In2Si2O7 in C2/m, Mn substituting for In, 1 in 6 by r2SCAN+rVV10 -> computed widest band gap in the vicinity of the Fermi level 1.234 eV, computed energy gap between occupied and unoccupied states 1.234 eV
CuZnF5 in C2/c, #15, neutral missing fluorine atom (site 1 of 3), 28-atom cell by WC (remark: not the ground state; doubtful: the moment doesn't fit the electron count, so bands are partly filled on this k-mesh) -> computed widest band gap in the vicinity of the Fermi level 3.179 eV, computed energy gap between occupied and unoccupied states 0.000 eV
triclinic cupric tungstate, tungsten-site yttrium, 1 in 4 by HSE06 (remark: not the ground state; doubtful) -> computed widest band gap in the vicinity of the Fermi level 1.685 eV [experimental value: undoped CuWO4 (P-1): band gap 2.3 eV]
Cd5ZnSe5Te in P1, #1, selenium-site arsenic (site 2 of 5), 1 in 10 by HSE06 -> computed widest band gap in the vicinity of the Fermi level 1.156 eV, computed energy gap between occupied and unoccupied states 0.000 eV